{"formula": "LaPtSb", "sg": "P63/mmc, hexagonal", "xc": "r²SCAN+rVV10", "density [g/cm³]": 10.02, "energy above competing phases [meV/atom]": -90, "cohesive energy [eV/atom]": 5.70, "states at Fermi level [per eV per atom]": 0.258}
{"formula": "titanium disilicide", "sg": "I4/mmm, tetragonal", "xc": "rev-vdW-DF2", "density [g/cm³]": 4.04, "states at Fermi level [per eV per atom]": 0.887, "experimental value": "TiSi2 (orthorhombic, pseudo-tetragonal): density = 3.85 g/cm³ (X-ray density)"}
{"formula": "ZnGeP2O7", "sg": "P3, trigonal", "xc": "HSE06, on the structure from r²SCAN, of the electrons alone, at long wavelengths", "birefringence in HSE06": 0.030, "refractive index in HSE06": 1.574}
{"formula": "LiCdBO3", "sg": "P-6", "xc": "r2SCAN meta-GGA", "computed band gap [eV]": 2.7}
{"formula": "h-HfRuP", "xc": "r2SCAN meta-GGA", "net moment [μB per atom]": 0.0}
{"formula": "1T-tantalum(IV) sulfide", "xc": "vdW-DF3-opt2", "density [g/cm³]": 7.15, "energy above competing phases [meV/atom]": 21, "states at Fermi level [per eV per atom]": 0.50, "experimental value": "density = 7.1 g/cm³ (1s, pycnometry)"}
{"formula": "Ba3Hg2O5", "sg": "P-3m1, trigonal", "xc": "r²SCAN+rVV10", "volume [Å³ per atom]": 23}
{"formula": "Ca3SnTe4", "sg": "I4/mmm, tetragonal", "xc": "r²SCAN+rVV10", "energy of formation [eV per atom]": -1.5}
{"formula": "L21 Ni2ZrAl", "xc": "r2SCAN meta-GGA", "density [g/cm³]": 6.95, "energy above competing phases [meV/atom]": 31, "cohesive energy [eV/atom]": 5.25, "states at Fermi level [per eV per atom]": 0.78}
{"formula": "AgTaS3", "sg": "Cmcm, orthorhombic", "xc": "r2SCAN meta-GGA", "lowest frequency by r2SCAN among the optical phonons at the zone's centre and the waves that double the cell [cm⁻¹]": 22}
{"formula": "Cs3Ta3O6(BO3)2", "sg": "P31m", "xc": "r²SCAN, of the electrons alone, at long wavelengths", "refractive index": 2.026, "birefringence": 0.026}
{"formula": "Ca2ZnSiI", "sg": "R3m, rhombohedral", "xc": "r²SCAN+rVV10", "computed band gap [eV]": 0.0}